## ε-FeO(OH) (Pmn21)
a study of an altermagnet's splitting in HSE06 (with r2SCAN's k-mesh correction) results
HSE06 mean altermagnetic band splitting: 0.100 eV

## MnGeP2 (I-42d)
a study of an altermagnet's splitting in HSE06 (with r2SCAN's k-mesh correction) results
HSE06 mean altermagnetic band splitting: 0.048 eV

## RbMn2ScS4 (#67)
a study of an altermagnet's splitting in HSE06 (with r2SCAN+rVV10's k-mesh correction) results
HSE06 mean altermagnetic band splitting: 0.218 eV

## Suzuki-type Na6FeCl8
a test of r2SCAN+U's magnetic order (no splitting calculated) results
HSE06 mean altermagnetic band splitting: 0.000 eV

## belloite (Cu(OH)Cl)
a test of r2SCAN's magnetic order (no splitting calculated) results
HSE06 mean altermagnetic band splitting: 0.000 eV

## TlMnF4 (#15)
a test of r2SCAN+U's magnetic order (no splitting calculated) results
HSE06 mean altermagnetic band splitting: 0.000 eV

## K2NaMoF6 (#225)
a test of r2SCAN's magnetic order (no splitting calculated) results
HSE06 mean altermagnetic band splitting: 0.000 eV

## Fe2VS4 (#9)
a study of an altermagnet's splitting in HSE06 (with r2SCAN+rVV10's k-mesh correction) results
remark: from a coarse k-mesh
HSE06 mean altermagnetic band splitting: 0.064 eV

## CsCuFe2S4 (#8)
a study of an altermagnet's splitting in HSE06 (with r2SCAN's k-mesh correction) results
HSE06 mean altermagnetic band splitting: 0.110 eV

## Mn2CrF6 (#14)
a study of an altermagnet's splitting in HSE06 (with r2SCAN+U's k-mesh correction) results
HSE06 mean altermagnetic band splitting: 0.009 eV

## double perovskite LiLa2MoO6
a test of r2SCAN+U's magnetic order (no splitting calculated) results
HSE06 mean altermagnetic band splitting: 0.000 eV

## wolframite-type MnReO4
a test of r2SCAN's magnetic order (no splitting calculated) results
HSE06 mean altermagnetic band splitting: 0.000 eV

## Sr2FeInO5 (Ima2)
HSE results
remark: from a coarse k-mesh
HSE06 mean altermagnetic band splitting: 0.023 eV

## BaCu2O3 (#92)
a test of r2SCAN's magnetic order (no splitting calculated) results
HSE06 mean altermagnetic band splitting: 0.000 eV

## Fe3SbAs2O12 (#109)
a study of an altermagnet's splitting in HSE06 (with r2SCAN+U's k-mesh correction) results
remark: from a coarse k-mesh
HSE06 mean altermagnetic band splitting: 0.152 eV

## KRuO3 (#227)
a test of r2SCAN's magnetic order (no splitting calculated) results
HSE06 mean altermagnetic band splitting: 0.000 eV

## Cr3O5 (#15)
a test of r2SCAN+U's magnetic order (no splitting calculated) results
HSE06 mean altermagnetic band splitting: 0.000 eV

## MnCrF5 (C2/c)
a test of r2SCAN+U's magnetic order (no splitting calculated) results
HSE06 mean altermagnetic band splitting: 0.000 eV

## LiMnAs (#129)
a test of r2SCAN's magnetic order (no splitting calculated) results
HSE06 mean altermagnetic band splitting: 0.000 eV

## MgMnO2(OH)2 (Fdd2)
a study of an altermagnet's splitting in HSE06 (with r2SCAN's k-mesh correction) results
HSE06 mean altermagnetic band splitting: 0.043 eV

## KCoMnF7 (C2/c)
a study of an altermagnet's splitting in HSE06 (with r2SCAN+U's k-mesh correction) results
HSE06 mean altermagnetic band splitting: 0.143 eV

## TlCuFe2O4 (#42)
a study of an altermagnet's splitting in HSE06 (with r2SCAN+rVV10's k-mesh correction) results
remark: from a coarse k-mesh
HSE06 mean altermagnetic band splitting: 0.077 eV

## TlCuF3 (#140)
a test of r2SCAN's magnetic order (no splitting calculated) results
HSE06 mean altermagnetic band splitting: 0.000 eV

## KMn2O(BO3) (#5)
a study of an altermagnet's splitting in HSE06 (with r2SCAN+U's k-mesh correction) results
remark: from a coarse k-mesh
HSE06 mean altermagnetic band splitting: 0.024 eV

## brownmillerite-type Ca2Co2O5 (#62)
a test of r2SCAN+U's magnetic order (no splitting calculated) results
HSE06 mean altermagnetic band splitting: 0.000 eV

## Fe2O(AsO4) (#15)
a study of an altermagnet's splitting in HSE06 (with r2SCAN+U's k-mesh correction) results
remark: from a coarse k-mesh
HSE06 mean altermagnetic band splitting: 0.140 eV

## NaMn2SbTe (I4mm)
a study of an altermagnet's splitting in HSE06 (with r2SCAN's k-mesh correction) results
HSE06 mean altermagnetic band splitting: 0.197 eV

## RbCuNiF6 (#74)
a test of r2SCAN's magnetic order (no splitting calculated) results
HSE06 mean altermagnetic band splitting: 0.000 eV

## NaMnFeF7 (Imma)
a test of r2SCAN+U's magnetic order (no splitting calculated) results
HSE06 mean altermagnetic band splitting: 0.000 eV

## tavorite-type LiNi(SO4)F
a test of r2SCAN+U's magnetic order (no splitting calculated) results
HSE06 mean altermagnetic band splitting: 0.000 eV

## LiAgFeF6 (#7)
a test of r2SCAN's magnetic order (no splitting calculated) results
HSE06 mean altermagnetic band splitting: 0.000 eV

## Ba4AgCu2FeO8 (#131)
a study of an altermagnet's splitting in HSE06 (with r2SCAN+U's k-mesh correction) results
remark: from a coarse k-mesh
HSE06 mean altermagnetic band splitting: 0.039 eV